1. CHCHCHCHCHO adsorbed on Mo(110): rev-vdW-DF2 shortest C-Mo distance (adsorbate C, surface Mo) 2.15 Å, shortest H-Mo distance (adsorbate H, surface Mo) 2.00 Å, shortest O-Mo distance (adsorbate O, surface Mo) 2.12 Å, adsorbate C–H bond length 1.15 Å, longest carbon-carbon bond length in the adsorbate 1.46 Å, adsorbate C–O bond length 1.39 Å
2. cyclo[CH2CH2CH2CH2CH2CH] adsorbed on Mo/N-terminated β-Mo2N(001): rev-vdW-DF2 shortest C-Mo distance (adsorbate C, surface Mo) 2.24 Å, shortest H-Mo distance (adsorbate H, surface Mo) 2.13 Å, longest carbon-carbon bond length in the adsorbate 1.54 Å